Simulation summary

CdSnSb2 (11-20) surface (P3m1), 4.6 Å film by PBEsol => surface energy 0.33 J/m²
Ti3Nb2N5 (001) surface (Immm), 15.2 Å film by PBEsol => surface energy 2.79 J/m²
MoP (P-6m2), (11-20) surface, 4.8 Å film by PET-OMat-S (machine-learned potential) => surface energy 2.16 J/m²
beta-tin Si (110) surface, 11.9 Å film by WC (remark: doubtful: it includes the strain energy of another functional's geometry) => surface energy 1.31 J/m² [experimental value: Si (Fd-3m): surface energy 1.81 J/m² (single crystal, (110) face, double cantilever beam)]
GaAlO3 (010) surface (Cc), 8.4 Å film by r2SCAN+rVV10 (remark: doubtful: it includes the strain energy of another functional's geometry) => surface energy 1.30 J/m²
CdSnO3 (C2/m), (100) surface, 17.4 Å film by PBE => surface energy 0.71 J/m²
B2 ScAg (Pm-3m), (110) surface, 12.2 Å film by rev-vdW-DF2 (remark: doubtful: it includes the strain energy of another functional's geometry) => surface energy 1.30 J/m²
L12 ZrIr3 (111) surface, 11.5 Å film by PET-OMat-S (machine-learned potential) => surface energy 2.13 J/m²
CoFe (11-20) surface (P-6m2), 5.0 Å film by MACE-MPA-0 (machine-learned potential) => surface energy 2.27 J/m²
Pd2AuSn2 (P3m1), (11-20) surface, 4.4 Å film by PET-MAD-S 1.6 (machine-learned potential) => surface energy 0.84 J/m²
chalcopyrite ZnSiP2 (I-42d), (110) surface, 3.8 Å film by PBEsol => surface energy 0.78 J/m²
TiP (11-20) surface (P63/mmc), 8.6 Å film by LDA (remark: doubtful: it includes the strain energy of another functional's geometry) => surface energy 2.13 J/m²